At the r2SCAN level, nickel monoaluminide (NiAl) (space group Pm-3m) ([100] tensile test at a constant confining pressure of 8 GPa, other stresses relaxed, stress and strain measured from the hydrostatically compressed state) (remark: past the first instability in r2SCAN) shows a true tensile stress (at 40% tensile strain) of 38.0 GPa, a true tensile stress (at 42.5% tensile strain) of 41.3 GPa, a true tensile stress (at 45% tensile strain) of 44.2 GPa, a true tensile stress (at 47.5% tensile strain) of 46.6 GPa, a true tensile stress (at 50% tensile strain) of 48.7 GPa and a true tensile stress (at 52.5% tensile strain) of 50.5 GPa.
At the PBEsol level, gold (Au) (space group Fm-3m) ([100] tensile deformation with full transverse and shear relaxation) shows a true tensile stress (at 1% tensile strain) of 0.39 GPa, a true tensile stress (at 2.5% tensile strain) of 1.12 GPa, a true tensile stress (at 5% tensile strain) of 2.67 GPa and a true tensile stress (at 7.5% tensile strain) of 4.47 GPa.
According to RPBE, aluminum (Al) (space group Fm-3m) (uniaxial deformation normal to the (110) planes, Poisson effect suppressed) (remark: past the first instability in r2SCAN) has a true tensile stress (at 36% tensile strain) of 10.2 GPa, a true tensile stress (at 39% tensile strain) of 10.2 GPa, a true tensile stress (at 42% tensile strain) of 10.2 GPa, a true tensile stress (at 45% tensile strain) of 10.3 GPa, a true tensile stress (at 48% tensile strain) of 10.3 GPa and a true tensile stress (at 51% tensile strain) of 10.4 GPa.
According to PBEsol, carbon (C) (space group Fd-3m) (uniaxial deformation normal to the (110) planes, Poisson effect suppressed) (remark: past the first instability in r2SCAN) has a true tensile stress (at 21% tensile strain) of 117.5 GPa, a true tensile stress (at 24% tensile strain) of 119.1 GPa, a true tensile stress (at 27% tensile strain) of 117.9 GPa and a true tensile stress (at 30% tensile strain) of 114.0 GPa.
At the RPBE level, BN (space group F-43m) (in tension along [110], other stresses relaxed) shows a true tensile stress (at 1% tensile strain) of 8.27 GPa, a true tensile stress (at 2.5% tensile strain) of 19.7 GPa, a true tensile stress (at 5% tensile strain) of 36.1 GPa, a true tensile stress (at 7.5% tensile strain) of 49.6 GPa, a true tensile stress (at 10% tensile strain) of 60.3 GPa and a true tensile stress (at 12.5% tensile strain) of 68.5 GPa.
At the r2SCAN level, RuAl (space group Pm-3m) (in tension along [111], other stresses relaxed) (remark: run without spin, though a magnetic state lies lower at the highest stress) shows a true tensile stress (at 1% tensile strain) of 3.20 GPa, a true tensile stress (at 2.5% tensile strain) of 7.44 GPa, a true tensile stress (at 5% tensile strain) of 13.3 GPa, a true tensile stress (at 7.5% tensile strain) of 17.7 GPa, a true tensile stress (at 10% tensile strain) of 21.0 GPa and a true tensile stress (at 12.5% tensile strain) of 23.1 GPa.
According to PBEsol, an ordered alloy with carbon at a site fraction x = 1/8 on the arsenic sublattice of gallium arsenide (GaAs) (space group F-43m) (Ga8As7C (F-43m), uncharged cell, stretched in the [111] direction with all other strains free to relax) has a true tensile stress (at 13% tensile strain) of 11.7 GPa, a true tensile stress (at 13.4% tensile strain) of 11.7 GPa, a true tensile stress (at 15% tensile strain) of 11.4 GPa and a true tensile stress (at 17.5% tensile strain) of 9.81 GPa.
According to RPBE, germanium (Ge) (space group Fd-3m) ([111] tensile deformation with full transverse and shear relaxation) has a true tensile stress (at 1% tensile strain) of 1.18 GPa, a true tensile stress (at 2.5% tensile strain) of 2.83 GPa, a true tensile stress (at 5% tensile strain) of 5.31 GPa, a true tensile stress (at 7.5% tensile strain) of 7.38 GPa, a true tensile stress (at 10% tensile strain) of 8.93 GPa and a true tensile stress (at 12.5% tensile strain) of 10.0 GPa.
According to PBEsol, Ir (space group Fm-3m) (in tension along [210], other stresses relaxed) (remark: past the first instability in r2SCAN) has a true tensile stress (at 8.8% tensile strain) of 32.9 GPa, a true tensile stress (at 10% tensile strain) of 33.9 GPa, a true tensile stress (at 11.2% tensile strain) of 33.5 GPa and a true tensile stress (at 12.5% tensile strain) of 31.6 GPa.
At the PBEsol level, purple plague (AuAl2) (space group Fm-3m) (fluorite structure, uniaxial tension along [100], all other stress components relaxed) (remark: past the first instability in r2SCAN) shows a true tensile stress (at 32.5% tensile strain) of 20.0 GPa, a true tensile stress (at 35% tensile strain) of 20.2 GPa, a true tensile stress (at 37.5% tensile strain) of 20.2 GPa, a true tensile stress (at 40% tensile strain) of 20.0 GPa and a true tensile stress (at 42.5% tensile strain) of 19.5 GPa.
According to rev-vdW-DF2, tungsten diselenide (WSe2) (space group P63/mmc) (2H structure, tensile strain applied along [0001], other strain components free to relax) has a true tensile stress (at 12.5% tensile strain) of 1.75 GPa.
At the RPBE level, LiTaO3 (space group R3c) (LiNbO3-type structure, in tension along [10-1-1], other stresses relaxed) shows a true tensile stress (at 1% tensile strain) of 1.62 GPa, a true tensile stress (at 2.5% tensile strain) of 3.40 GPa, a true tensile stress (at 5% tensile strain) of 5.10 GPa, a true tensile stress (at 6.2% tensile strain) of 5.30 GPa and a true tensile stress (at 7.5% tensile strain) of 5.16 GPa.
According to r2SCAN, lithium niobate (LiNbO3) (space group R3c) (LiNbO3-type, uniaxial strain perpendicular to (11-20), lateral lattice parameters fixed) has a true tensile stress (at 1.2% tensile strain) of 2.38 GPa, a true tensile stress (at 3% tensile strain) of 5.41 GPa, a true tensile stress (at 6% tensile strain) of 9.43 GPa, a true tensile stress (at 7.5% tensile strain) of 10.2 GPa, a true tensile stress (at 8.1% tensile strain) of 10.2 GPa and a true tensile stress (at 9% tensile strain) of 10.1 GPa.
According to RPBE, CoSi2 (space group Fm-3m) (fluorite-type structure, under a constant hydrostatic pressure of 4 GPa, in tension along [100], other stresses relaxed, stress and strain counted from the hydrostatic state) (remark: past the first instability in r2SCAN) has a true tensile stress (at 45% tensile strain) of 36.9 GPa, a true tensile stress (at 47.5% tensile strain) of 37.7 GPa, a true tensile stress (at 50% tensile strain) of 38.2 GPa, a true tensile stress (at 52.5% tensile strain) of 38.6 GPa, a true tensile stress (at 55% tensile strain) of 38.9 GPa and a true tensile stress (at 57.5% tensile strain) of 39.0 GPa.
According to RPBE, scandium trialuminide (Al3Sc) (space group Pm-3m) (L12-ordered, fully relaxed [111] tensile test) has a true tensile stress (at 30% tensile strain) of 13.6 GPa, a true tensile stress (at 32.5% tensile strain) of 13.4 GPa and a true tensile stress (at 35% tensile strain) of 13.1 GPa.
At the PBEsol level, an ordered alloy with Sn on 1 of 16 Si sites in Si (space group Fd-3m) (neutral Si15Sn cell of symmetry F-43m, in tension along [111], other stresses relaxed) shows a true tensile stress (at 15% tensile strain) of 17.7 GPa, a true tensile stress (at 17.5% tensile strain) of 18.2 GPa, a true tensile stress (at 20% tensile strain) of 17.8 GPa and a true tensile stress (at 22.5% tensile strain) of 16.4 GPa.
According to r2SCAN, titanium nitride (TiN) (space group Fm-3m) ([100] tensile test at a constant confining pressure of 8 GPa, other stresses relaxed, stress and strain measured from the hydrostatically compressed state) (remark: past the first instability in r2SCAN) has a true tensile stress (at 10% tensile strain) of 37.1 GPa, a true tensile stress (at 12.5% tensile strain) of 39.7 GPa, a true tensile stress (at 15% tensile strain) of 40.5 GPa, a true tensile stress (at 17.5% tensile strain) of 40.1 GPa and a true tensile stress (at 20% tensile strain) of 38.9 GPa.
At the r2SCAN level, ruthenium (Ru) (space group P63/mmc) (constant hydrostatic P = −2 GPa, tension ∥ [2-1-10], other σ_ij relaxed, σ and ε referenced to the state under P alone) shows a true tensile stress (at 13.8% tensile strain) of 29.7 GPa and a true tensile stress (at 15% tensile strain) of 28.1 GPa.
At the RPBE level, titanium disilicide (TiSi2) (space group Fddd) (C54-type, b < a < c setting, uniaxial deformation normal to the (100) plane, zero transverse strain) shows a true tensile stress (at 13.5% tensile strain) of 17.2 GPa and a true tensile stress (at 15% tensile strain) of 13.5 GPa.
At the PBEsol level, niobium (Nb) (space group Im-3m) ([110] tensile deformation with full transverse and shear relaxation) (remark: past the first instability in r2SCAN) shows a true tensile stress (at 30% tensile strain) of 28.9 GPa, a true tensile stress (at 32.5% tensile strain) of 29.4 GPa, a true tensile stress (at 35% tensile strain) of 29.8 GPa, a true tensile stress (at 37.5% tensile strain) of 30.1 GPa, a true tensile stress (at 40% tensile strain) of 30.1 GPa and a true tensile stress (at 42.5% tensile strain) of 29.9 GPa.
According to RPBE, rhodium metal (Rh) (space group Fm-3m) ([111] tensile test at a constant confining pressure of 8 GPa, other stresses relaxed, stress and strain measured from the hydrostatically compressed state) (remark: past the first instability in r2SCAN) has a true tensile stress (at 25% tensile strain) of 41.1 GPa and a true tensile stress (at 27.5% tensile strain) of 40.2 GPa.
According to RPBE, WSi2 (space group I4/mmm) (C11b structure, under a constant hydrostatic tension of 2 GPa, in tension along [100], other stresses relaxed, stress and strain counted from the hydrostatic state) (remark: past the first instability in r2SCAN) has a true tensile stress (at 13.8% tensile strain) of 32.5 GPa, a true tensile stress (at 15% tensile strain) of 32.5 GPa, a true tensile stress (at 16.2% tensile strain) of 31.8 GPa and a true tensile stress (at 17.5% tensile strain) of 29.4 GPa.
At the PBEsol level, gallium nitride (GaN) (space group P63mc) (hexagonal wurtzite, tensile loading parallel to [2-1-10], cell otherwise free to deform) shows a true tensile stress (at 1% tensile strain) of 2.82 GPa, a true tensile stress (at 2.5% tensile strain) of 6.85 GPa, a true tensile stress (at 5% tensile strain) of 13.0 GPa, a true tensile stress (at 7.5% tensile strain) of 18.5 GPa, a true tensile stress (at 10% tensile strain) of 23.2 GPa and a true tensile stress (at 12.5% tensile strain) of 27.3 GPa.
According to PBEsol, Cu (space group Fm-3m) (under a constant hydrostatic pressure of 4 GPa, in tension along [111], other stresses relaxed, stress and strain counted from the hydrostatic state) (remark: past the first instability in r2SCAN) has a true tensile stress (at 27.5% tensile strain) of 29.2 GPa and a true tensile stress (at 30% tensile strain) of 28.5 GPa.